Calculated properties

DFT-r2SCAN predicts that calcium iridium germanide (Ca2IrGe2) (C2/m, #12) has an elastic constant (C44) of 52.2 GPa, an elastic constant (C55) of 46.2 GPa, an elastic constant (C66) of 47.7 GPa, an elastic constant (C15) of -8.9 GPa, an elastic constant (C25) of 6.9 GPa and an elastic constant (C35) of 1.1 GPa.
DFT-r2SCAN gives vanadium tungsten boride (VW2B2) (P4/mbm, #127) an elastic constant (C11) of 642 GPa, an elastic constant (C12) of 159 GPa, an elastic constant (C13) of 197 GPa, an elastic constant (C33) of 614 GPa, an elastic constant (C44) of 250 GPa and an elastic constant (C66) of 198 GPa.
DFT-r2SCAN gives magnesium indium nitride (Mg6In2N) (P4/mmm, #123) an elastic constant (C11) of 93.3 GPa, an elastic constant (C12) of 39.5 GPa, an elastic constant (C13) of 43.9 GPa, an elastic constant (C33) of 79.9 GPa, an elastic constant (C44) of 48.5 GPa and an elastic constant (C66) of 47.2 GPa.
DFT-r2SCAN gives Y2GeS5 (P2_1/c, #14) an elastic constant (C11) of 98.3 GPa, an elastic constant (C12) of 67.6 GPa, an elastic constant (C13) of 48.1 GPa, an elastic constant (C22) of 106 GPa, an elastic constant (C23) of 28.8 GPa and an elastic constant (C33) of 108 GPa.
r²SCAN+rVV10 gives Sb2Se (C2/m, #12) an elastic constant (C44) of 13.0 GPa, an elastic constant (C55) of 11.8 GPa, an elastic constant (C66) of 50.9 GPa, an elastic constant (C15) of 3.6 GPa, an elastic constant (C25) of 6.0 GPa and an elastic constant (C35) of -1.3 GPa.
r²SCAN+U gives FeVP2O8 (P1, #1) an elastic constant (C45) of -6.7 GPa, an elastic constant (C46) of -5.4 GPa and an elastic constant (C56) of 4.8 GPa.
DFT-r2SCAN predicts that Ti2PdPt3 (Cmmm) has an elastic constant (C44) of 110 GPa, an elastic constant (C55) of 123 GPa and an elastic constant (C66) of 111 GPa.
DFT-r2SCAN gives cubic barium stannate an elastic constant (C11) of 293 GPa, an elastic constant (C12) of 91.5 GPa and an elastic constant (C44) of 104 GPa.
r²SCAN+rVV10 gives Bi2GeS4 (Pnma) an elastic constant (C44) of 24.8 GPa, an elastic constant (C55) of 14.7 GPa and an elastic constant (C66) of 12.4 GPa.
DFT-r2SCAN gives Y3AgGa intermetallic (Cmcm, #63) an elastic constant (C11) of 105 GPa, an elastic constant (C12) of 50.8 GPa, an elastic constant (C13) of 37.8 GPa, an elastic constant (C22) of 77.6 GPa, an elastic constant (C23) of 44.8 GPa and an elastic constant (C33) of 105 GPa.
r²SCAN+U+rVV10 gives Tl2Ni(H2P2O7)2·2H2O (P-1, #2) an elastic constant (C44) of 13.7 GPa, an elastic constant (C55) of 6.0 GPa, an elastic constant (C66) of 10.2 GPa, an elastic constant (C14) of -0.3 GPa, an elastic constant (C15) of 4.3 GPa and an elastic constant (C16) of 7.6 GPa.
DFT-r2SCAN predicts that SnIrS (P21/c) has an elastic constant (C46) of -22.2 GPa.
DFT-r2SCAN predicts that Y3Pt3InSn2 intermetallic (Amm2, #38) has an elastic constant (C11) of 139 GPa, an elastic constant (C12) of 97.8 GPa, an elastic constant (C13) of 96.1 GPa, an elastic constant (C22) of 193 GPa, an elastic constant (C23) of 68.7 GPa and an elastic constant (C33) of 197 GPa.
DFT-r2SCAN gives Sc3Ni2Cu2 intermetallic (C2/m, #12) an elastic constant (C11) of 152 GPa, an elastic constant (C12) of 91.7 GPa, an elastic constant (C13) of 82.1 GPa, an elastic constant (C22) of 121 GPa, an elastic constant (C23) of 96.3 GPa and an elastic constant (C33) of 122 GPa.
r²SCAN+U gives strontium iron oxide (Sr8Fe8O23) (I4/mmm, #139) an elastic constant (C11) of 301 GPa, an elastic constant (C12) of 81.4 GPa, an elastic constant (C13) of 98.5 GPa, an elastic constant (C33) of 252 GPa, an elastic constant (C44) of 95.9 GPa and an elastic constant (C66) of 64.2 GPa.
r²SCAN+rVV10 predicts that AgTeS2 (Pmn21) has an elastic constant (C44) of 26.9 GPa, an elastic constant (C55) of 14.7 GPa and an elastic constant (C66) of 5.0 GPa.
DFT-r2SCAN gives titanium vanadium nitride (TiVN) (P4/nmm, #129) an elastic constant (C11) of 408 GPa, an elastic constant (C12) of 165 GPa, an elastic constant (C13) of 146 GPa, an elastic constant (C33) of 444 GPa, an elastic constant (C44) of 136 GPa and an elastic constant (C66) of 162 GPa.
DFT-r2SCAN gives Mg3PdAg2 intermetallic (P4/mmm, #123) an elastic constant (C11) of 103 GPa, an elastic constant (C12) of 69.0 GPa, an elastic constant (C13) of 67.5 GPa, an elastic constant (C33) of 95.8 GPa, an elastic constant (C44) of 56.2 GPa and an elastic constant (C66) of 51.7 GPa.
r²SCAN+rVV10 predicts that Sr4Bi2S (Cmce) has an elastic constant (C11) of 54.6 GPa, an elastic constant (C12) of 12.4 GPa, an elastic constant (C13) of 26.0 GPa, an elastic constant (C22) of 60.2 GPa, an elastic constant (C23) of 29.8 GPa and an elastic constant (C33) of 53.4 GPa.
DFT-r2SCAN predicts that copper palladium oxide (Cu2PdO4) (P-1, #2) has an elastic constant (C45) of -9.2 GPa, an elastic constant (C46) of -0.9 GPa and an elastic constant (C56) of -5.4 GPa.
r²SCAN+U predicts that CoZn2TeO6 (C2/c, #15) has an elastic constant (C44) of 74.3 GPa, an elastic constant (C55) of 44.3 GPa, an elastic constant (C66) of 32.7 GPa, an elastic constant (C15) of -3.1 GPa, an elastic constant (C25) of 14.4 GPa and an elastic constant (C35) of -20.4 GPa.
DFT-r2SCAN predicts that antiperovskite Mn3SnN (Pm-3m) has an elastic constant (C11) of 154 GPa, an elastic constant (C12) of 58.5 GPa and an elastic constant (C44) of 69.4 GPa.
DFT-r2SCAN gives HfZrAl2 intermetallic (Amm2, #38) an elastic constant (C44) of 72.1 GPa, an elastic constant (C55) of 72.8 GPa and an elastic constant (C66) of 132 GPa.
r²SCAN+U predicts that ZnFeP2O8 (P2_1/m, #11) has an elastic constant (C11) of 112 GPa, an elastic constant (C12) of 7.5 GPa, an elastic constant (C13) of 31.0 GPa, an elastic constant (C22) of 149 GPa, an elastic constant (C23) of 8.7 GPa and an elastic constant (C33) of 123 GPa.